First-principles data

## Cu2MgSiSe2S2 in C2
r2SCAN's bands fitted to HSE06's (with spin-orbit coupling) results
HSE06+SOC band gap of the bands used: 2.45 eV